Computed values

1. cubic ordered Sc$_{3}$Si$_{0.5}$Ge$_{0.5}$C (#225), biaxially strained by +1.6% in the (001) plane: v2-sregTM DOS within ~0.2 eV of E$_{F}$ 0.487 states/eV per atom
2. tetragonal TaMoIr$_{2}$ (#119), in the TaFeIr$_{2}$ lattice: HSE12s DOS within ~0.2 eV of E$_{F}$ 0.627 states/eV per atom, mean magnitude of the group velocity on the Fermi surface 4.340 10⁵ m/s
3. Co2NbSi3 (P-4m2): DFT (PBEsol) DOS within ~0.2 eV of E$_{F}$ 0.454 states/eV per atom, Hill-averaged shear modulus G$_{H}$ 80.99 GPa, isotropic Young's modulus in the Voigt–Reuss–Hill (VRH) scheme 213.1 GPa, elastic stiffness coefficient c$_{11}$ 295.9 GPa, elastic stiffness coefficient c$_{12}$ 141.8 GPa, elastic stiffness coefficient c$_{13}$ 136.2 GPa
4. tetragonal TaNi$_{6}$Sn (#123), biaxially strained by +2% in the (110) plane: HISS DOS within ~0.2 eV of E$_{F}$ 0.414 states/eV per atom, strain energy 11.78 meV atom⁻¹, average in-plane stress (σ$_{xx}$ + σ$_{yy}$)/2 (tensile > 0) 7.458 GPa
5. monoclinic Ba$_{2}$N$_{2}$H (#15), biaxially strained by +1% in the (001) plane: r²SCAN+SOC DOS within ~0.2 eV of E$_{F}$ 0.390 states/eV per atom, strain energy 0.507 meV atom⁻¹, average in-plane stress (σ$_{xx}$ + σ$_{yy}$)/2 (tensile > 0) 0.387 GPa
6. tetragonal Ti$_{2}$CuNi$_{3}$Al$_{2}$ (#115): HSE06 hybrid DFT DOS within ~0.2 eV of E$_{F}$ 0.472 states/eV per atom
7. orthorhombic Ba$_{2}$Sr$_{3}$Pd (#71), biaxially strained by -1.6% in the (001) plane: DFT (PBEsol) DOS within ~0.2 eV of E$_{F}$ 0.951 states/eV per atom, strain energy 2.493 meV atom⁻¹, average in-plane stress (σ$_{xx}$ + σ$_{yy}$)/2 (tensile > 0) -0.550 GPa
8. orthorhombic La$_{6}$Cd$_{3}$In (#25), in the La$_{6}$Tl$_{3}$In lattice: DFT (PBEsol) (remark: doubtful) DOS within ~0.2 eV of E$_{F}$ 1.294 states/eV per atom
9. SrCaRh2Zn (Imm2): HSE06 hybrid DFT DOS within ~0.2 eV of E$_{F}$ 0.270 states/eV per atom
10. rhombohedral Ca$_{2}$Pd$_{3}$Au (#166): rMS-RPBEl DOS within ~0.2 eV of E$_{F}$ 0.448 states/eV per atom
11. tetragonal Cu$_{5}$InGe (#123): r2SCAN meta-GGA DOS within ~0.2 eV of E$_{F}$ 0.331 states/eV per atom
12. trigonal ordered HfSe$_{1.5}$Te$_{0.5}$ (#156), -2.25% [1$\bar{1}$00] uniaxial strain, lateral dimensions fixed: r²SCAN+D3(BJ) DOS within ~0.2 eV of E$_{F}$ 0.157 states/eV per atom, strain energy 4.915 meV atom⁻¹, uniaxial stress (tension positive) -2.617 GPa